Computed values

crystal	case	method	remark	transition level below conduction band (+1/-1) [eV]	transition level above valence band (+1/-1) [eV]
N on O's site in amorphous InGaZnO4 of low density (5.53 g/cm³)	at an O site originally bonded to Zn at 1.98 Å, In at 2.15 Å, In at 2.40 Å, In at 2.40 Å	HISS	a learned potential made the glass; not checked against measurements, and a related check on crystals missed; one site in one model	0.51	2.93